DFT results

## bare α-Al2O3(0001), recoil ejection of Al from the surface, kick 50° from the outward normal at a random open azimuth to the Al atom, which has 3 Al-O bonds to the surface and is outermost, 1.37 nm² cell at 0 K, one trajectory after a recoil of 24.06 eV
r2SCAN molecular dynamics results
aluminum height increase Δh at 57.26 fs: 3.52 Å
aluminum height increase Δh at 70.93 fs: 4.02 Å